Computed values

When CuCr2S4 (space group C2/m, no. 12) is calculated with LDA (remark: not the ground state; doubtful: it includes the strain energy of another functional's geometry), the energy relative to the Fd-3m structure is 10.10 meV/atom.

When 4H-SnS2 (space group P63mc) is calculated with PBE+D3(BJ)+SOC (remark: doubtful: it includes the strain energy of another functional's geometry), the energy relative to the Fd-3m structure is -4.21 meV/atom.

We ran PBEsol on beta-Ge3N4 (space group P63/m, no. 176) (remark: doubtful) and found that its energy relative to the Fd-3m structure is -58.25 meV/atom.

We ran PBE on MgAg2 (space group Cmcm) (remark: doubtful: it includes the strain energy of another functional's geometry) and found that its energy relative to the Fd-3m structure is -90.49 meV/atom.

When willemite-II Si3N4 is calculated with PBE+D3 (remark: doubtful: it includes the strain energy of another functional's geometry), the energy relative to the Fd-3m structure is -1.03 meV/atom.

We ran LDA on GeO2 (space group P41212, no. 92) (remark: doubtful) and found that its energy relative to the Fd-3m structure is -130.8 meV/atom.

We ran LDA on tetragonal MoO2 (remark: doubtful: it includes the strain energy of another functional's geometry) and found that its energy relative to the Fd-3m structure is -150.6 meV/atom.

We ran PET-OMat-S (machine-learned potential) on beta-MnO2 (space group P42/mnm, no. 136) (remark: not the ground state) and found that its energy relative to the Fd-3m structure is -4.36 meV/atom.

When TiS2 (space group P-3m1, no. 164) is calculated with PBE (remark: doubtful: it includes the strain energy of another functional's geometry), the energy relative to the Fd-3m structure is -7.25 meV/atom.